Calculated properties

formula & symmetry & system & functional & remark & result & experimental value \\
\hline
Ba2InSbP & P21/m & at 2 GPa & v2-sregTM & - & density of states within about 0.2 eV of the Fermi level 0.484 states/eV per atom & - \\
Ag4Ni5 & I4/mmm, no. 139 & - & WC & - & density of states within about 0.2 eV of the Fermi level 1.309 states/eV per atom; spin polarisation near the Fermi level -68.68 %; largest spin moment on one atom 0.478 μB & - \\
CuInNi2 & Pmmn, no. 59 & - & DFT (r2SCAN) & - & density of states within about 0.2 eV of the Fermi level 0.452 states/eV per atom & - \\
LuNb2Al4 & I4/mmm & +3% biaxial strain in the (001) plane, other dimensions held & r²SCAN+SOC & - & density of states within about 0.2 eV of the Fermi level 0.469 states/eV per atom; energy relative to the unstrained cell 29.29 meV/atom; mean in-plane stress, positive in tension 8.015 GPa & - \\
Zr6Ge2N & P-31m & +2% biaxial strain in the (11-20) plane, other dimensions held & DFT (r2SCAN) & - & density of states within about 0.2 eV of the Fermi level 0.818 states/eV per atom; energy relative to the unstrained cell 11.98 meV/atom; mean in-plane stress, positive in tension 4.444 GPa & - \\
AuNiP & P4/nmm, no. 129 & using the RhNiP cell parameters & TM & - & density of states within about 0.2 eV of the Fermi level 0.566 states/eV per atom & - \\
FeTi2Ga2 & P4/mbm & +3% biaxial strain in the (001) plane, other dimensions held & DFT (r2SCAN) & doubtful & density of states within about 0.2 eV of the Fermi level 0.650 states/eV per atom; spin polarisation near the Fermi level 10.63 %; largest spin moment on one atom 2.877 μB; energy relative to the unstrained cell 20.51 meV/atom; mean in-plane stress, positive in tension 7.166 GPa & - \\
Nb & Fd-3m & - & DFT (r2SCAN) & - & density of states within about 0.2 eV of the Fermi level 0.964 states/eV per atom; shear modulus (Hill average) 47.78 GPa; Young's modulus (Hill average) 131.5 GPa; energy relative to the bcc structure 149.3 meV/atom; Poisson's ratio (Hill average) 0.376; longitudinal speed of sound in a polycrystal 5.400 km/s & Nb (Im-3m): longitudinal speed of sound = 4.92 km/s (polycrystal, 293 K); Nb (bcc, Im-3m): shear modulus = 38 GPa, Young's modulus = 100 GPa (293 K), Poisson's ratio = 0.4 (polycrystal, from sound speeds, textured <110> along BD) \\
Fe2PtNi3 & P4/mmm & -0.8% biaxial strain in the (001) plane & DFT (r2SCAN) & - & density of states within about 0.2 eV of the Fermi level 0.902 states/eV per atom; spin polarisation near the Fermi level -61.33 %; largest spin moment on one atom 2.934 μB & - \\
PdRuTi4 & P4/mmm, no. 123 & - & DFT (r2SCAN) & - & density of states within about 0.2 eV of the Fermi level 0.651 states/eV per atom & - \\
ordered Zr0.5Ti0.5N & C2/m, no. 12 & uniaxial strain ε = -1.5% along [100] & DFT (PBEsol) & - & density of states within about 0.2 eV of the Fermi level 0.389 states/eV per atom; energy relative to the unstrained cell 2.748 meV/atom; uniaxial stress, positive in tension -5.486 GPa & - \\
NdScAs & I4/mmm & - & hybrid DFT (HSE06) & - & density of states within about 0.2 eV of the Fermi level 0.396 states/eV per atom; spin polarisation near the Fermi level 58.29 %; largest spin moment on one atom 3.385 μB & - \\
C3Si2 & Imma, no. 74 & using the Ge2C3 cell parameters & MS-PBEl & - & density of states within about 0.2 eV of the Fermi level 0.273 states/eV per atom & - \\
CrHf2N4Nb & C2/m, no. 12 & using the CrTi2NbN4 cell parameters & DFT (r2SCAN) & - & density of states within about 0.2 eV of the Fermi level 0.338 states/eV per atom; spin polarisation near the Fermi level 11.66 %; largest spin moment on one atom 2.157 μB & - \\
AuPb & P63/mmc, no. 194 & using the AuSn cell parameters & HISS+SOC & - & density of states within about 0.2 eV of the Fermi level 0.275 states/eV per atom; mean Fermi velocity 12.87 10⁵ m/s & - \\
C2Cr & P6/mmm, no. 191 & - & DFT (PBEsol) & not the ground state & density of states within about 0.2 eV of the Fermi level 0.667 states/eV per atom; mean Fermi velocity 2.688 10⁵ m/s; spin polarisation near the Fermi level 35.84 %; largest spin moment on one atom 1.998 μB; magnetocrystalline anisotropy (positive for an easy axis) -0.056 meV/atom; magnetocrystalline anisotropy per volume (positive for an easy axis) -1.167 MJ/m³ & - \\
BaYMn4P4 & P4/mmm & at 3 GPa & hybrid DFT (HSE06) & - & density of states within about 0.2 eV of the Fermi level 0.280 states/eV per atom; spin polarisation near the Fermi level -30.60 %; largest spin moment on one atom 4.129 μB & - \\
Ga4InIrY & P4/mmm, no. 123 & - & DFT (r2SCAN) & - & density of states within about 0.2 eV of the Fermi level 0.262 states/eV per atom & - \\
S2Sb3 & I4/mmm, no. 139 & - & HSE03+SOC & - & density of states within about 0.2 eV of the Fermi level 0.412 states/eV per atom & - \\
LaRuSi2 & Cmcm, no. 63 & - & DFT (PBEsol) & - & density of states within about 0.2 eV of the Fermi level 0.474 states/eV per atom; shear modulus (Hill average) 72.19 GPa; Young's modulus (Hill average) 181.3 GPa; Poisson's ratio (Hill average) 0.256; longitudinal speed of sound in a polycrystal 5.778 km/s; transverse speed of sound in a polycrystal 3.312 km/s & - \\
CuHf5Mn4 & P4/mmm, no. 123 & uniaxial strain ε = -1.2% along [110] & SOGGA & - & density of states within about 0.2 eV of the Fermi level 1.064 states/eV per atom; spin polarisation near the Fermi level -37.58 %; largest spin moment on one atom 0.914 μB & - \\
NiAs-type AlAs & P63/mmc & +1% biaxial strain in the (0001) plane & AM05 & - & density of states within about 0.2 eV of the Fermi level 0.187 states/eV per atom; mean Fermi velocity 7.197 10⁵ m/s; energy relative to the unstrained cell 1.218 meV/atom; mean in-plane stress, positive in tension 1.356 GPa & - \\
epsilon-NNi3 & - & - & DFT (PBEsol) & - & density of states within about 0.2 eV of the Fermi level 0.596 states/eV per atom & - \\
Mo5Ni2Ru3 & Cm, no. 8 & pressurized to 10 GPa & r²SCAN+rVV10 & - & density of states within about 0.2 eV of the Fermi level 0.866 states/eV per atom & - \\